We ran r2SCAN on YPt<sub>5</sub>Al<sub>2</sub> [I4/mmm] and found that its plasma frequency ω<sub>p</sub> is 4.1 eV, its rms electron speed at E<sub>F</sub> is 0.72 ×10⁶ m/s, its Allen–Dynes logarithmically averaged phonon energy is 12 meV, its ħω̄_2 is 18 meV, its Eliashberg function moment 2∫ω α²F(ω) dω is 48 meV² and its median phonon energy weighted by α²F(ω)/ω is 12 meV.

We ran PBEsol + spin-orbit coupling on ThGeSe [I4/mmm] and found that its Drude plasma frequency in the a direction is 4.9 eV and its plasma energy along the c axis is 1.3 eV.

When KCu<sub>2</sub>Se<sub>2</sub> [I4/mmm] is calculated with r2SCAN, the plasma frequency ω<sub>p</sub> is 2.6 eV, the rms electron speed at E<sub>F</sub> is 0.33 ×10⁶ m/s, the electronic density of states N(E<sub>F</sub>) for both spin directions is 0.51 per eV per atom, the total e–ph coupling constant is 0.24, the electron–phonon transport coupling constant λ<sub>tr</sub> is 0.28 and the phonon energy at which the cumulative transport electron-phonon coupling reaches half its total is 9.9 meV.

When DyCuAl [P-62m] is calculated with r2SCAN, the Drude plasma frequency in the a direction is 3.5 eV and the plasma energy along the c axis is 4.3 eV.

When BaIrIn<sub>2</sub> [Cmcm] is calculated with PBEsol + spin-orbit coupling, the plasma frequency ω<sub>p</sub> is 3.2 eV, the rms electron speed at E<sub>F</sub> is 0.45 ×10⁶ m/s, the electronic density of states N(E<sub>F</sub>) for both spin directions is 0.48 per eV per atom, the total e–ph coupling constant is 0.43, the electron–phonon transport coupling constant λ<sub>tr</sub> is 0.42 and the phonon energy at which the cumulative transport electron-phonon coupling reaches half its total is 8.9 meV.

When Cu<sub>7</sub>Ag [P4/mmm] is calculated with r2SCAN, the Drude plasma frequency in the a direction is 8.9 eV and the plasma energy along the c axis is 8.4 eV.

We ran r2SCAN on La<sub>8</sub>As<sub>4</sub>Se<sub>3</sub>S [R-3m] and found that its Drude plasma frequency in the a direction is 4.0 eV and its plasma energy along the c axis is 3.9 eV.

We ran r2SCAN on Nb<sub>3</sub>Te<sub>2</sub> [I4/mmm] and found that its plasma frequency ω<sub>p</sub> is 4.1 eV, its rms electron speed at E<sub>F</sub> is 0.56 ×10⁶ m/s, its Allen–Dynes logarithmically averaged phonon energy is 14 meV, its ħω̄_2 is 17 meV, its Eliashberg function moment 2∫ω α²F(ω) dω is 150 meV² and its median phonon energy weighted by α²F(ω)/ω is 16 meV.

We ran r2SCAN on YAl<sub>2</sub>Ge<sub>2</sub> [P-3m1] and found that its plasma frequency ω<sub>p</sub> is 4.8 eV, its rms electron speed at E<sub>F</sub> is 0.79 ×10⁶ m/s, its electronic density of states N(E<sub>F</sub>) for both spin directions is 0.29 per eV per atom, its total e–ph coupling constant is 0.32, its electron–phonon transport coupling constant λ<sub>tr</sub> is 0.37 and its phonon energy at which the cumulative transport electron-phonon coupling reaches half its total is 16 meV.

When TmPdIn [P-62m] is calculated with r2SCAN, the Drude plasma frequency in the a direction is 3.0 eV and the plasma energy along the c axis is 5.4 eV.

When PtSbSe [P213] is calculated with PBEsol + spin-orbit coupling, the plasma frequency ω<sub>p</sub> is 3.3 eV, the rms electron speed at E<sub>F</sub> is 0.44 ×10⁶ m/s, the electronic density of states N(E<sub>F</sub>) for both spin directions is 0.45 per eV per atom, the total e–ph coupling constant is 0.49, the electron–phonon transport coupling constant λ<sub>tr</sub> is 0.47 and the phonon energy at which the cumulative transport electron-phonon coupling reaches half its total is 10 meV.

When Ta<sub>2</sub>Ge [I4/mcm] is calculated with r2SCAN, the plasma frequency ω<sub>p</sub> is 3.8 eV, the rms electron speed at E<sub>F</sub> is 0.40 ×10⁶ m/s, the electronic density of states N(E<sub>F</sub>) for both spin directions is 0.58 per eV per atom, the total e–ph coupling constant is 0.68, the electron–phonon transport coupling constant λ<sub>tr</sub> is 0.70 and the phonon energy at which the cumulative transport electron-phonon coupling reaches half its total is 12 meV.

When Ba<sub>2</sub>PdPtIn<sub>4</sub> [Amm2] is calculated with r2SCAN, the plasma frequency ω<sub>p</sub> is 3.7 eV, the rms electron speed at E<sub>F</sub> is 0.60 ×10⁶ m/s, the Allen–Dynes logarithmically averaged phonon energy is 8.4 meV, the ħω̄_2 is 10 meV, the Eliashberg function moment 2∫ω α²F(ω) dω is 37 meV² and the median phonon energy weighted by α²F(ω)/ω is 8.8 meV.

When La<sub>2</sub>IrPt<sub>3</sub>Al<sub>4</sub> [P-4m2] is calculated with r2SCAN, the Drude plasma frequency in the a direction is 4.4 eV and the plasma energy along the c axis is 2.9 eV.

We ran PBEsol + spin-orbit coupling on HfRuIrIn [F-43m] and found that its plasma frequency ω<sub>p</sub> is 1.7 eV, its rms electron speed at E<sub>F</sub> is 0.41 ×10⁶ m/s, its electronic density of states N(E<sub>F</sub>) for both spin directions is 0.11 per eV per atom, its total e–ph coupling constant is 0.04, its electron–phonon transport coupling constant λ<sub>tr</sub> is 0.04 and its phonon energy at which the cumulative transport electron-phonon coupling reaches half its total is 16 meV.

We ran PBEsol on Rh<sub>7</sub>Zn<sub>5</sub>B<sub>3</sub> [Pmma] and found that its Drude plasma frequency in the a direction is 3.4 eV, its ω<sub>p</sub> (E ∥ b) is 5.2 eV and its plasma energy along the c axis is 2.2 eV.